Simulation summary

compound	case	functional	remark	switching barrier Eb [meV per formula unit]	energy of the switched state relative to the initial state, with the dopant sites unchanged [meV per formula unit]	switched charge density along c divided by two (Ps) [μC cm⁻²]
Zn-Si co-doped wurtzite AlN with 16.7% Zn and 16.7% Si on the cation sites	(0001) film at -1% biaxial strain, one quasi-random Al32Zn8Si8N48 cell, uniform polarization reversal through the layered hexagonal structure	r2SCAN+rVV10	not checked against measurements	573.3	0.1	142.7
wurtzite ZnS with 50% Cd on the cation sublattice	stress-free, one quasi-random Zn24Cd24S48 cell, uniform polarization reversal through the layered hexagonal structure	r²SCAN	not checked against measurements	261.5	0.3	57.6